Task: estimate the HSE result for MgCdGe2P4 (space group I-4) (carriers: electrons).
Answer: smallest HSE06 direct gap between the first and second conduction bands near the band edge (up to 5 eV) 0.04 eV

Task: estimate the HSE result for orthorhombic AlAs3Ga2 (space group No. 44) (carriers: electrons).
Answer: smallest HSE06 direct gap between the first and second conduction bands near the band edge (up to 5 eV) 1.05 eV